Simulation summary

Calculations on P-4m2 Ga2AsP(100) [zincblende (110)] with a Fm-3m Mg2Si(111) overlayer with r2SCAN+rVV10 yield a work of separation of 0.864 J/m², a shortest distance across of 2.45 Å and an interface dipole of -1.67 eV. Calculations on Cmc2_1 SrBi2Ta2O9(100) with a Fm-3m Ir(100) overlayer with r2SCAN+rVV10 (remark: this method failed a lab check: work of separation) yield a work of separation of 2.55 J/m². Calculations on P6_3/mmc SrAgP(0001) with a P6_3/mmc Sr(0001) overlayer with r2SCAN+rVV10 (remark: this method failed a lab check: work of separation) yield a work of separation of 1.59 J/m². With r2SCAN+rVV10, we obtain for Im-3m W(111) with a R-3m MoB2(10-14) overlayer a work of separation of 4.31 J/m², a shortest distance across of 2.06 Å and a contact potential of 0.618 eV.